When the recoil ejection of H from the surface of Si0.5Ge0.5(100)-(2×1), with one H on each dimer atom (kick along the outward normal to the H atom, which has 1 H-Si bond to the surface and lies 0.08 Å below the highest atom, 1.22 nm² cell at 0 K) is calculated with r²SCAN molecular dynamics (remark: not checked against measurements; from the kinematics of one elastic head-on hit from behind, so not a sputtering threshold), the binary-collision lower limit on the He ion energy needed for the threshold recoil is 5.62 eV, the binary-collision lower limit on the Ne ion energy needed for the threshold recoil is 19.9 eV, the binary-collision lower limit on the Ar ion energy needed for the threshold recoil is 37.6 eV, the binary-collision lower limit on the Kr ion energy needed for the threshold recoil is 76.9 eV, the binary-collision lower limit on the Xe ion energy needed for the threshold recoil is 119 eV and the electron energy Ee required to produce the threshold recoil in a head-on elastic collision is 1.66 keV.